ferroelectric orthorhombic HfO2, F-Sr pair (F_O–Sr_Hf), charge 0, spin 1/2, on the O site with 3 Hf at a mean 2.10 Å, about C1 symmetry, nucleus: O with 1 O at 2.07 Å and 4 Hf at 2.17 to 2.33 Å, 2.07 Å from the atom with the most spin
functional: r2SCAN on HSE06 geometries
remark: this charge is never the stable one; the electron may be partly the host's own; in a test radical the isotropic part was over 25% off the all-electron value
isotropic part of the ¹⁷O hyperfine tensor: -89.9 MHz
¹⁷O dipolar hyperfine coupling T (A∥ = a_iso + 2T): -58.5 MHz

sapphire (Al2O3), Y-O pair (Y_Al–O_i), charge -1, spin 1/2, about C1 symmetry, nucleus: O with 3 Al at 1.79 to 1.90 Å and 1 Y at 2.11 Å, 3.86 Å from the atom with the most spin
functional: PBEsol on HSE06 geometries
remark: this charge is never the stable one
isotropic part of the ¹⁷O hyperfine tensor: -10.2 MHz
¹⁷O dipolar hyperfine coupling T (A∥ = a_iso + 2T): -7.27 MHz
nuclear quadrupole coupling constant of ¹⁷O: 2.99 MHz
net spin within the atom's Voronoi cell: 0.040 electrons